Simulation summary

aniline adsorbed on Si(100)-(2×1), with one F on each dimer atom (adsorbed as the whole molecule, 0.85 per square nanometre) was studied in r²SCAN+rVV10, where its minimum non-bonding separation of adsorbate C from surface F equals 2.84 Å and its largest change in C-N bond length on adsorption equals 0.017 Å.